Simulation summary

| Formula | Space group | System | Method | Remark | Result |
|---|---|---|---|---|---|
| tetragonal Bi2Ca2RbCs | P4mm | neutral V_Bi (site 1 of 2), 24-atom simulation cell | DFT-r2SCAN | - | net spin magnetisation per cell 1 μB; highest spin moment of any atom 0.053 μB |
| Hf2Mo3Ge4 | P21/c | (010) surface, 10.2 Å film | DFT-PBEsol | - | work function Φ 3.93 eV |
| rock-salt ScS | Fm-3m | Cu substituting for Sc, 1 in 16 | vdW-DF3-opt2 | doubtful: it includes the strain energy of another functional's geometry | energy of substitution 2.83 eV |
| BaGa2Ge2 | P-3m1 | - | DFT-HSE06 | - | mean density of states in a window of roughly ±0.4 eV centred on EF 0.139 states/eV per atom |
| orthorhombic ZnHgSSe | P222_1 | - | r2SCAN+rVV10 | - | E_form -0.56 eV per atom |
| tetragonal Sr5Se4Te (100) | I4/m | 5.0 Å thick film | DFT-HSE06 | - | ionization potential (IP) 5.02 eV |
| triclinic IrBaO5 | P-1 | - | MACE-MPA-0 (machine-learned potential) | without LO-TO splitting | highest phonon wavenumber at q = 0 (without LO–TO splitting) 748 cm⁻¹ |
| tetragonal Ru5Ti4Ge | P4/mmm | - | SevenNet-l3i5 (machine-learned potential) | - | G_VRH 65.75 GPa; VRH Young's modulus 181.7 GPa; second-order elastic constant C11 342.4 GPa; second-order elastic constant C12 210.9 GPa; second-order elastic constant C13 204.6 GPa; second-order elastic constant C33 373.7 GPa |